First-principles data

compound; symmetry; system; functional; remark; substitutional energy [eV]
1T-TiS₂; -; Pd incorporated on the Ti sublattice, 1 in 9; MS0; doubtful: it includes the strain energy of another functional's geometry; 3.8
ZrMoCN; P3, no. 143; Sn incorporated on the Zr sublattice (3-fold site), 1 in 9; AM05; doubtful: it includes the strain energy of another functional's geometry; 3.0
TaPd₇; C2/m, no. 12; Au incorporated on the Pd sublattice (next to 8 Pd and 4 Ta), 1 in 28; r²SCAN+D3(BJ)-ATM+SOC; doubtful: it includes the strain energy of another functional's geometry; 0.6
Ca₃Cu₂Zn₂Sb₄; P3̄m1, no. 164; Cd incorporated on the Zn sublattice, 1 in 6; GGA-PBEsol; -; 0.1
PbGaBO₄; Pnma, no. 62; Si incorporated on the Ga sublattice, 1 in 4; HSE; doubtful: it includes the strain energy of another functional's geometry; -0.5
HfFe₆Ge₄Si₂; P6/mmm, no. 191; Zn incorporated on the Fe sublattice, 1 in 18; SevenNet-0 (machine-learned potential); -; 0.8
SrAu3Ag2; P6/mmm; Cu substituting for Au, 1 in 18; rev-vdW-DF2; doubtful: it includes the strain energy of another functional's geometry; 0.4
InGa₃TeSe₃; P3m1, no. 156; I incorporated on the Te sublattice, 1 in 4; DFT-LDA; doubtful: it includes the strain energy of another functional's geometry; 0.1
alpha-Cu3V2O8; P-1; Fe substituting for V, 1 in 4; r²SCAN+rVV10; -; 5.8
GeBiTe₃; P1̄, no. 2; As incorporated on the Ge sublattice, 1 in 6; PET-OMat-S (machine-learned potential); -; 0.2
InGaAsSb; P-4m2; P substituting for As (next to 4 Ga), 1 in 8; GGA-PBEsol; -; 0.1
In₃AlN₃As; P3m1, no. 156; S incorporated on the As sublattice, 1 in 4; HSE; doubtful: it includes the strain energy of another functional's geometry; -1.5